Simulation summary

* 2H-aluminium nitride, vacancy-Ca pair (VAl–CaAl), overall spin moment 1 μB when the defect charge is -1, 2 μB when it is -2, metastable arrangement when it is -1: HISS (remark: may be a broken-symmetry spin state; the pair isn't bound at some charges) mass-weighted displacement ΔQ between the charge states (-1/-2) 1.37 amu^½ Å, largest displacement of an atom between the charge states (-1/-2) 0.13 Å
* interstitial H near the interface of Al2O3 on Si(001), 1.0 Å into the amorphous Al2O3 from interface 2, the lower (001) face of Si against Al2O3, bonded to 1 O at charge +1, bonded to 1 Si at charge -1: HSE06 (remark: one site in one model; its depth differs with its charge; this method missed its lab check; includes rebonding) mass-weighted displacement ΔQ between the charge states (+1/-1) 8.6 amu^½ Å
* c-elemental silicon, Te-S pair (TeSi–SSi), total spin moment of 0 μB in the +2 charge state and 1 μB in the +1 charge state: HISS mass-weighted displacement ΔQ between the charge states (+2/+1) 0.48 amu^½ Å, largest displacement of an atom between the charge states (+2/+1) 0.03 Å
* 3C-carborundum, F at the C position (FC), total spin moment of 1 μB in the +2 charge state and 0 μB in the +1 charge state: r2SCAN mass-weighted displacement ΔQ between the charge states (+2/+1) 4.27 amu^½ Å, largest displacement of an atom between the charge states (+2/+1) 0.70 Å
* monoclinic ZrO2 (space group P21/c), Pd on Zr's site, net spin 0 μB at charge 0 and 1 μB at charge -1: r2SCAN mass-weighted displacement ΔQ between the charge states (0/-1) 1.81 amu^½ Å, largest displacement of an atom between the charge states (0/-1) 0.22 Å
* zinc blende indium monophosphide, As at the In position (AsIn), total spin moment of 0 μB in the +2 charge state and 1 μB in the +1 charge state: HISS mass-weighted displacement ΔQ between the charge states (+2/+1) 1.90 amu^½ Å, largest displacement of an atom between the charge states (+2/+1) 0.11 Å
* bixbyite In2O3 (space group Ia-3), N on O's site next to a vacancy of In, on the In site with 6 O neighbours at a mean 2.19 Å, net spin 0 μB at charge +2 and 1 μB at charge +1: HSE06 (remark: it has rearranged away from the named sites; one charge is never the lowest (negative U)) mass-weighted displacement ΔQ between the charge states (+2/+1) 3.04 amu^½ Å, largest displacement of an atom between the charge states (+2/+1) 0.25 Å
* zinc blende aluminium arsenide (space group #216), Cr at the Al position (CrAl), total spin moment of 2 μB in the +1 charge state and 3 μB in the 0 charge state: r2SCAN (remark: may be a broken-symmetry spin state) mass-weighted displacement ΔQ between the charge states (+1/0) 2.36 amu^½ Å, largest displacement of an atom between the charge states (+1/0) 0.13 Å
* hexagonal La2O3 (space group P-3m1), Cr on La's site, net spin 1 μB at charge +4 and 0 μB at charge +3: r2SCAN (remark: one charge would lose its carrier to a band) mass-weighted displacement ΔQ between the charge states (+4/+3) 2.79 amu^½ Å, largest displacement of an atom between the charge states (+4/+3) 0.16 Å
* zinc blende gallium monoarsenide, vacancy-Sn pair (VGa–SnGa), total spin moment of 2 μB in the 0 charge state and 1 μB in the -1 charge state: r2SCAN (remark: depends on the cell's size) mass-weighted displacement ΔQ between the charge states (0/-1) 2.16 amu^½ Å, largest displacement of an atom between the charge states (0/-1) 0.11 Å
* beta-Ga2O3 (space group C2/m), F on O's site next to a vacancy of Ga, on the Ga site with 4 O neighbours at a mean 1.84 Å and the O site with 3 Ga neighbours at a mean 1.91 Å, net spin 1 μB at charge -1 and 0 μB at charge -2, in a metastable form at charge -1: HISS mass-weighted displacement ΔQ between the charge states (-1/-2) 2.63 amu^½ Å, largest displacement of an atom between the charge states (-1/-2) 0.15 Å
* a Ga vacancy near the interface of Al2O3 on In0.5Ga0.5As(110), 1.0 Å into the In0.5Ga0.5As from interface 1, the upper (110) face of In0.5Ga0.5As against Al2O3, at a site bonded to 3 As + 1 O: HSE06 (remark: one site in one model; one charge is only metastable; includes a wider rearrangement of the stack; the carrier is trapped on other atoms nearby; this method missed its lab check; includes rebonding) mass-weighted displacement ΔQ between the charge states (-2/-3) 9.1 amu^½ Å
* hafnium zirconate (space group #7), S at the O position (SO), on the O sublattice with 2 Hf and 2 Zr neighbours, average bond length 2.19 Å, total magnetization 0 μB for q = +6 and 1 μB for q = +5: HSE06 (remark: it has rearranged away from the named sites; one charge is never the lowest (negative U); an unsure charge correction; a lower structure may be missing) mass-weighted displacement ΔQ between the charge states (+6/+5) 3.99 amu^½ Å, largest displacement of an atom between the charge states (+6/+5) 0.43 Å
* wurtzite GaN (space group P63mc), As on N's site next to interstitial N, net spin 1 μB at charge 0 and 0 μB at charge -1: HSE06 (remark: the pair isn't bound at some charges) mass-weighted displacement ΔQ between the charge states (0/-1) 2.36 amu^½ Å, largest displacement of an atom between the charge states (0/-1) 0.20 Å
* alpha-quartz silicon(IV) oxide, vacancy-C pair (VO–CSi), overall spin moment 1 μB when the defect charge is +1, 0 μB when it is 0, metastable arrangement when it is +1: HSE06 (remark: one charge is never the lowest (negative U)) mass-weighted displacement ΔQ between the charge states (+1/0) 10.92 amu^½ Å, largest displacement of an atom between the charge states (+1/0) 0.98 Å
* zinc blende ZnS (space group #216), S-on-Zn antisite defect (SZn), total spin moment of 0 μB in the +2 charge state and 1 μB in the +1 charge state: HSE06 (remark: the spin is unsure) mass-weighted displacement ΔQ between the charge states (+2/+1) 5.68 amu^½ Å, largest displacement of an atom between the charge states (+2/+1) 0.42 Å
* H interstitial near SiO2 on both polar faces of Al0.25Ga0.75N, 1.5 Å into amorphous SiO2 from interface 1 (metal-polar Al0.25Ga0.75N(0001)/SiO2), bonded to 1 N at charge +1 and to 1 Al at charge -1: HSE06 (remark: one site in one model; its depth differs with its charge; this method missed its lab check; includes rebonding) mass-weighted displacement ΔQ between the charge states (+1/-1) 15.3 amu^½ Å
* rutile (titanium(IV) oxide), Fe at the Ti position (FeTi), total spin moment of 4 μB in the 0 charge state and 5 μB in the -1 charge state: HISS (remark: depends on the cell's size) mass-weighted displacement ΔQ between the charge states (0/-1) 2.41 amu^½ Å, largest displacement of an atom between the charge states (0/-1) 0.14 Å
* zinc-blende ZnSe (space group F-43m), Sn on Zn's site, net spin 0 μB at charge +2 and 1 μB at charge +1: HSE06 mass-weighted displacement ΔQ between the charge states (+2/+1) 2.99 amu^½ Å, largest displacement of an atom between the charge states (+2/+1) 0.14 Å
* rhombohedral LaAlO3 (space group R-3c), vacancy of La, net spin 2 μB at charge -1 and 1 μB at charge -2: HISS mass-weighted displacement ΔQ between the charge states (-1/-2) 4.03 amu^½ Å, largest displacement of an atom between the charge states (-1/-2) 0.26 Å
* hafnon (hafnium(IV) silicate), Sc at the Hf position (ScHf), total spin moment of 1 μB in the 0 charge state and 0 μB in the -1 charge state: HISS (remark: the same atoms are lower as another defect) mass-weighted displacement ΔQ between the charge states (0/-1) 3.03 amu^½ Å, largest displacement of an atom between the charge states (0/-1) 0.23 Å
* H_i near the interfaces of the ZrO2/SiO2/Si(001) stack, at 2.1 Å from interface 2 into a-SiO2 (first a-SiO2/ZrO2 interface), q = +1: bonded to 1 O, q = -1: bonded to 1 Zr: HSE06 (remark: one site in one model; this method missed its lab check; includes rebonding) mass-weighted displacement ΔQ between the charge states (+1/-1) 11.4 amu^½ Å
* rutile tin(IV) oxide (space group #136), Ir at the Sn position (IrSn), total spin moment of 1 μB in the +2 charge state and 2 μB in the +1 charge state: DD-r²SCAN mass-weighted displacement ΔQ between the charge states (+2/+1) 1.48 amu^½ Å, largest displacement of an atom between the charge states (+2/+1) 0.08 Å
* beta-trisilicon tetranitride, vacancy-Hf pair (VN–HfSi), N site, CN = 3 (Si), d_avg = 1.74 Å, M = 1 μB (q = -2), 0 μB (q = -3): r2SCAN mass-weighted displacement ΔQ between the charge states (-2/-3) 2.00 amu^½ Å, largest displacement of an atom between the charge states (-2/-3) 0.31 Å
* diamond-cubic germanium (space group #227), P-Bi pair (PGe–BiGe), total spin moment of 0 μB in the +2 charge state and 1 μB in the +1 charge state: DD-r²SCAN (remark: one charge is never the lowest (negative U); the pair isn't bound at some charges) mass-weighted displacement ΔQ between the charge states (+2/+1) 2.97 amu^½ Å, largest displacement of an atom between the charge states (+2/+1) 0.25 Å
* alpha-aluminum(III) oxide, interstitial Ag (Ag_i), total spin moment of 2 μB in the +3 charge state and 1 μB in the +2 charge state: HSE06 (remark: the same atoms are lower as another defect) mass-weighted displacement ΔQ between the charge states (+3/+2) 1.33 amu^½ Å, largest displacement of an atom between the charge states (+3/+2) 0.14 Å
* N on O's site near the interface of Al2O3 on Al0.25Ga0.75N(0001), 4.7 Å into the amorphous Al2O3 from interface 1, the Ga face, (0001), of Al0.25Ga0.75N against Al2O3, at a site bonded to 3 Al: HSE06 (remark: one site in one model; includes a wider rearrangement of the stack; this method missed its lab check; includes rebonding) mass-weighted displacement ΔQ between the charge states (+2/0) 11.8 amu^½ Å
* disilicon dinitride oxide (space group #36), Sb at the Si position (SbSi), total spin moment of 0 μB in the -1 charge state and 1 μB in the -2 charge state: r2SCAN (remark: one charge is never the lowest (negative U); the same atoms are lower as another defect) mass-weighted displacement ΔQ between the charge states (-1/-2) 4.95 amu^½ Å, largest displacement of an atom between the charge states (-1/-2) 0.58 Å
* interstitial H near the interface of nitrided SiO2 on Si(110), Δz = 9.4 Å into Si from interface 1, 2 Si bonded in the +1 state, 1 Si in the -1 state: HSE06 (remark: one site in one model; its depth differs with its charge; this method missed its lab check; includes rebonding) mass-weighted displacement ΔQ between the charge states (+1/-1) 5.1 amu^½ Å
* near-interface oxygen vacancy in the HfO2/In-terminated InP(001) stack, 2.1 Å into the amorphous HfO2 from interface 1, the upper cation-terminated (001) face of InP against HfO2, at a site bonded to 3 Hf: HSE06 (remark: one site in one model; one charge is only metastable; includes a wider rearrangement of the stack; the carrier is trapped on other atoms nearby; not converged with the cell's size; a lower structure may be missing; this method missed its lab check; includes rebonding) mass-weighted displacement ΔQ between the charge states (+2/0) 32.6 amu^½ Å
* substitutional Ga on the Al site near the interface of Al2O3 on GaN(0001), interface 2, GaN (000-1) (N face)/amorphous Al2O3, d = 4.9 Å into the Al2O3, site bonded to 5 O atoms: HSE06 (remark: one site in one model; one charge is only metastable; includes a wider rearrangement of the stack; not converged with the cell's size; this method missed its lab check; includes rebonding) mass-weighted displacement ΔQ between the charge states (0/-2) 20.7 amu^½ Å
* an O vacancy near the interface of Hf0.5Zr0.5O2/SiO2 on Si(001), 2.7 Å into the amorphous Hf0.5Zr0.5O2 from interface 2, the first interface of SiO2 with Hf0.5Zr0.5O2, at a site bonded to 1 Hf + 2 Zr: HSE06 (remark: one site in one model; a metastable level; includes a wider rearrangement of the stack; not converged with the cell's size; a lower structure may be missing; this method missed its lab check; includes rebonding) mass-weighted displacement ΔQ between the charge states (+2/+1) 31.0 amu^½ Å